{"compound": "film of P63/mmc Ti2AlC(0001) on F-43m SiGe(110)", "method": "r2SCAN+rVV10", "remark": "this method failed a lab check: work of separation", "work of separation [J m⁻²]": 3.95}
{"compound": "film of I4/mcm Ta2Ni(110) on F-43m CdSe(110)", "method": "r2SCAN+rVV10", "remark": "this method failed a lab check: work of separation", "work of separation [J m⁻²]": 2.50}
{"compound": "P2/c InNbO4(110) on R-3c InF3(10-14)", "method": "r2SCAN+rVV10", "work of separation [J m⁻²]": 2.24, "shortest film–substrate distance [angstrom]": 2.09, "interfacial dipole energy [eV]": -2.94}
{"compound": "Pm-3m CsBr(110) on Fm-3m BaSe(100)", "method": "r2SCAN+rVV10", "work of separation [J m⁻²]": 0.29, "shortest film–substrate distance [angstrom]": 3.51, "interfacial dipole energy [eV]": -0.21}
{"compound": "film of Fm-3m ScSe(100) on P4/mbm Hf3Ge2(111)", "method": "r2SCAN+rVV10", "work of separation [J m⁻²]": 1.72, "shortest film–substrate distance [angstrom]": 2.54, "contact potential difference Φ(ScSe) − Φ(Hf3Ge2) [eV]": -0.96}
{"compound": "film of P41212 Ti5Si4(001) on I4/mmm OsAl2(001)", "method": "r2SCAN+rVV10", "remark": "this method failed a lab check: work of separation", "work of separation [J m⁻²]": 2.97}
{"compound": "film of Pbcn W2C(010) on R-3m CaCN2(01-12)", "method": "r2SCAN+rVV10", "remark": "this method failed a lab check: work of separation", "work of separation [J m⁻²]": 1.41}
{"compound": "Cu(001)–PtSi(011) interface", "method": "r2SCAN+rVV10", "work of separation [J m⁻²]": 2.83, "work of adhesion (capped at twice the metal surface energy) [J m⁻²]": 2.83, "equilibrium wetting angle θeq [deg]": 66, "interfacial separation [angstrom]": 1.60}
{"compound": "film of I41/a CaZnF4(101) on P-3m1 Nd2O2Se(01-11)", "method": "r2SCAN+rVV10", "work of separation [J m⁻²]": 1.04, "shortest film–substrate distance [angstrom]": 1.92, "interfacial dipole energy [eV]": 0.03}
{"compound": "film of I4/m XeIF7(112) on F-43m InAs(110)", "method": "r2SCAN+rVV10", "work of separation [J m⁻²]": 0.91, "shortest film–substrate distance [angstrom]": 1.78, "interfacial dipole energy [eV]": 1.41}
{"compound": "Tl(0001)–corundum-structured Al2O3(11−20) interface", "method": "r2SCAN+rVV10", "remark": "this method failed a lab check: a work of adhesion's change between two substrates", "work of separation [J m⁻²]": 0.48, "work of adhesion (capped at twice the metal surface energy) [J m⁻²]": 0.48, "equilibrium wetting angle θeq [deg]": 89}
{"compound": "film of Pm-3m FeRh(100) on P3121 Te(10-10)", "method": "r2SCAN+rVV10", "remark": "this method failed a lab check: work of separation", "work of separation [J m⁻²]": 2.58}
{"compound": "film of P21/m V2O5(001) on Pnma MoO3(100)", "method": "r2SCAN+rVV10", "work of separation [J m⁻²]": 0.16, "shortest film–substrate distance [angstrom]": 2.57, "interfacial dipole energy [eV]": -0.04}
{"compound": "film of Pmmn Cu3Sn(001) on Pm-3m ScAl3(100)", "method": "r2SCAN+rVV10", "work of separation [J m⁻²]": 2.23, "shortest film–substrate distance [angstrom]": 2.40, "contact potential difference Φ(Cu3Sn) − Φ(ScAl3) [eV]": 0.97}
{"compound": "Pa-3 PtP2(100) on C2/m Al2O3(100)", "method": "r2SCAN+rVV10", "work of separation [J m⁻²]": 0.44, "shortest film–substrate distance [angstrom]": 2.76, "interfacial dipole energy [eV]": -0.31}
{"compound": "film of P-6m2 WN(0001) on Cmcm Y3Ge4(001)", "method": "r2SCAN+rVV10", "work of separation [J m⁻²]": 3.94, "shortest film–substrate distance [angstrom]": 2.49, "contact potential difference Φ(WN) − Φ(Y3Ge4) [eV]": 1.18}
{"compound": "film of Fm-3m Mg2Si(111) on I-42d CaGeN2(001)", "method": "r2SCAN+rVV10", "work of separation [J m⁻²]": 1.56, "shortest film–substrate distance [angstrom]": 1.85, "interfacial dipole energy [eV]": 0.14}
{"compound": "film of P42/mnm MgF2(101) on R3m MoS2(0001)", "method": "r2SCAN+rVV10", "work of separation [J m⁻²]": 0.29, "shortest film–substrate distance [angstrom]": 2.96, "interfacial dipole energy [eV]": 0.13}
{"compound": "Fd-3m Bi2Ir2O7(100) on I4/mmm Ba2ZrS4(001)", "method": "r2SCAN+rVV10", "remark": "this method failed a lab check: work of separation", "work of separation [J m⁻²]": 1.00}
{"compound": "film of P4/mmm BaNb4O6(001) on I4/mmm Pt2Si(100)", "method": "r2SCAN+rVV10", "work of separation [J m⁻²]": 1.28, "shortest film–substrate distance [angstrom]": 2.65, "contact potential difference Φ(BaNb4O6) − Φ(Pt2Si) [eV]": -2.17}
{"compound": "film of I4/mcm Mo5Si3(100) on 4H SiC(10-10)", "method": "r2SCAN+rVV10", "remark": "this method failed a lab check: work of separation", "work of separation [J m⁻²]": 3.48}
{"compound": "Fm-3m Au(100) on P4/mmm MnPt(001)", "method": "r2SCAN+rVV10", "work of separation [J m⁻²]": 3.86, "shortest film–substrate distance [angstrom]": 2.76, "contact potential difference Φ(Au) − Φ(MnPt) [eV]": 0.66}
{"compound": "film of P42/mnm NiF2(101) on P63/mmc MoS2(0001)", "method": "r2SCAN+rVV10", "work of separation [J m⁻²]": 0.38, "shortest film–substrate distance [angstrom]": 2.90, "interfacial dipole energy [eV]": 0.39}
{"compound": "R-3 CaSnO3(10-14) on Pm-3m ScF3(110)", "method": "r2SCAN+rVV10", "work of separation [J m⁻²]": 1.67, "shortest film–substrate distance [angstrom]": 2.04, "interfacial dipole energy [eV]": -2.62}